We ran r2SCAN on the (303̄1) D019 MoRh₃ surface and found that its WF is 4.87 eV.
When tetragonal Sc₂S (space group P4/nmm) is calculated with r2SCAN, the transport spin polarization (negative if minority spins dominate) is 12 %, the smallest principal plasma frequency is 2.12 eV, the maximum plasma frequency over all directions is 3.16 eV, the product of bulk resistivity and electron mean free path is 23.6 10⁻¹⁶ Ω m², the product of bulk resistivity and mean free path along the most favourable axis is 19.7 10⁻¹⁶ Ω m² and the resistivity times electron mean free path along the axis where the product is largest is 39.2 10⁻¹⁶ Ω m².
When β-CuB₄O₇ is calculated with r2SCAN+U, the α_V/3 (r2SCAN+U, full QHA, 300 K) is 4.6 ×10⁻⁶ K⁻¹, the proportion of the positive part of the thermal expansion coefficient α at 300 K cancelled by phonons with Grüneisen parameter γ < 0, from r2SCAN with a Hubbard U correction is 0.00 %, the lowest eigenvalue α_min of the thermal expansion tensor (r2SCAN+U, T = 300 K) is 3.3 ×10⁻⁶ K⁻¹ and the r2SCAN+U maximum principal thermal expansivity at 300 K is 6.5 ×10⁻⁶ K⁻¹.
When the (101̄0) Hf₃AlC₂ MAX phase surface is calculated with r2SCAN+rVV10, the WF is 3.80 eV.
We ran Meep, on r2SCAN on Fe8Si (space group I4/mmm) and found that its dense L/S contrast of the mask is 95.6 % and its reticle-induced offset in best focus between two pitches is 8.3 nm.
We ran r2SCAN+rVV10 on monoclinic CdSbSe₂Cl (space group C2/m) and found that its E_f is -0.71 eV/atom.
When orthorhombic Mn₃Rh₁₃ (space group Amm2) is calculated with r2SCAN+DMFT at 600 K with a fixed double counting, the relative change in resistivity for a tenfold reduction in the assumed scattering rate is 25 %, the DMFT power factor in the paramagnetic state at 600 K is 0.1 μW/(cm K²) and the κ_el (DMFT, PM phase, T = 600 K) is 44.5 W/(m·K).
We ran r2SCAN+rVV10 on orthorhombic RbZnScTe₃ (space group Cmcm) and found that its bulk modulus B_0 is 25 GPa.